Calculated properties

r2SCAN meta-GGA run on a-In–Ga–Zn–O with cation ratio In:Ga:Zn = 1:3:2, O atom (bonded to 2 Ga and 1 Zn at 1.83 to 2.02 Å) (the lower in coupling of 2 such), defect-free, melt-quenched sample 5 (remark: such values missed their lab check; a learned potential made the glass) finished: quadrupole coupling C_Q of ¹⁷O = -4.68 MHz, field-gradient asymmetry η = 0.73
r2SCAN meta-GGA run on AlN, Al-site Ca (Ca_Al), most stable geometry for each charge state (remark: not checked against measurements) finished: transition level above valence band (0/-1) = 0.60 eV, pressure coefficient of the transition level's height above the valence band (0/-1) = 3 meV/GPa, pressure coefficient of the transition level's depth below the conduction band (0/-1) = 39 meV/GPa
transition-state theory on r2SCAN+rVV10 run on Si44N62H26 model of a-SiN:H with 20% hydrogen content, reaction Si-N + HF → Si-F + H-N of one molecule with one Si-N bond, for cleavage of one 1.86 Å bond chosen for its low final-state energy, with attack on Si bound to 4 N and the leaving N bridging 3 Si at 120° and 128° to the cleaved bond (remark: not checked against measurements; the glass is a bond-switching model; no tunnelling or back reaction) finished: log10 of the prefactor in s⁻¹ (including the zero-point term, 900 °C) = 12.8
r2SCAN+rVV10 run on hydroxylated α-cristobalite SiO2(101) (4.9 OH/nm², single silanols), etch step (*O)2ZrF2 + HF(g) + H2O(g) → (*O)ZrF3···*OH + H2O(g) (HF adding across the Zr-O back bond, with H2O as the proton's relay; once the site has reacted with 1 HF; Zr in place of the reacting Si atom; the site also has a dative bond to *OH), 1.63 nm² slab model (remark: not checked against measurements; a lower adsorbed state, with the proton already passed, may exist) finished: co-adsorption energy of both molecules before reaction (negative if bound) = -1.82 eV
r2SCAN+rVV10 run on clean ruthenium (0001) surface, reaction [C5H7O2]* + Ru(chd)(CO)3 → [C5H7O2]Ru(chd)(CO)2* + CO (Ru(chd)(CO)3 = tricarbonyl(1,3-cyclohexadiene)ruthenium) at a full inhibitor layer of acetylacetone (enol) (bound by Hacac → C5H7O2* + ½ H2; 2.5 per nm²), slab cell with a surface area of 1.57 nm² (remark: not checked against measurements; an unconfirmed saddle) finished: transition-state energy (relative to the separated reactants) = 1.12 eV, activation barrier (from the adsorbed state) = 1.91 eV
rev-vdW-DF2//r2SCAN+rVV10 run on amorphous Al2O3 with 7.2 OH per nm², reaction C4H4N* + H2 → pyrrole + H* at a full inhibitor layer of pyrrole (bound by pyrrole + OH* → C4H4N* + H2O; 2.7 per nm²), 1.11 nm² cell (remark: r2SCAN+rVV10 missed its lab check on layers' densities and losses; one patch of a glass that a learned potential made; the slab has a lower form) finished: reaction energy (from the separated reactants to the adsorbed products) = 0.86 eV, reaction energy (from the separated reactants to the separated products) = 1.50 eV, desorption energy of the gaseous product = 0.64 eV
rev-vdW-DF2 run on an adlayer of OH on Si-terminated tetragonal MoSi2(112), 1.24 nm² cell (remark: not checked against measurements) finished: mean formation energy per adsorbate (0.8 per nm², against H2O(g) and H2(g)) = -1.34 eV, mean formation energy per adsorbate (3.2 per nm², against H2O(g) and H2(g)) = -1.29 eV, mean formation energy per adsorbate (4.8 per nm², against H2O(g) and H2(g)) = -1.25 eV
PBEsol (partly with r2SCAN force constants) + T-matrix and Boltzmann transport run on ZnInGaO4 (R3m), Sb on Zn's site, ordered model, charge +3, no free-carrier scattering, 1e20 defects/cm³, averaged over directions (remark: the same calculation in r2SCAN missed its lab check on dopants that give free carriers; the defect's scattering is probably a little low; the real, disordered material conducts heat much less well) finished: lattice thermal conductivity at 200 K = 26.9 W/(m K), lattice thermal conductivity at 400 K = 12.9 W/(m K), lattice thermal conductivity at 600 K = 8.59 W/(m K)
ωB97M-V//ωB97X-D3(BJ) run on the gas-phase dissociation AlH2I⁺ → AlHI + H⁺ (remark: not checked against measurements) finished: dissociation energy at 0 K = 7.56 eV
DD-PBE0 on HSE06 geometries run on 4H-SiC, Si-site Fe (Fe_Si), 4H polytype, charge -2, spin 2, on the hexagonal site of Si, about Cs symmetry, nucleus: C with 3 Si at 1.82 to 1.83 Å and 1 Fe at 2.04 Å, 2.04 Å from the atom with the most spin (remark: sensitive to the k-mesh) finished: isotropic ¹³C hyperfine coupling a = -2.87 MHz, axial ¹³C hyperfine coupling b (A∥ = a + 2b) = 1.80 MHz, net spin on the atom (in its Voronoi cell) = 0.066 electrons
HSE06 hybrid DFT run on Si2N2O (No. 36), Si-site Fe (Fe_Si), charge -1, spin 5/2, about C1 symmetry, nucleus: Si with 1 O at 1.58 Å and 3 N at 1.73 to 1.74 Å, 3.18 Å from the atom with the most spin (remark: the isotropic part lacks core polarization) finished: principal ²⁹Si hyperfine value (smallest in size) = -4.20 MHz, principal ²⁹Si hyperfine value (middle in size) = -4.28 MHz, principal ²⁹Si hyperfine value (largest in size) = -6.54 MHz
CCSD(T)//ωB97X-D3(BJ) run on the gas-phase dissociative electron attachment e⁻ + CoCl(NH2) → CoCl⁻ + NH2 (remark: not checked against measurements) finished: thermochemical threshold energy at 0 K = 2.03 eV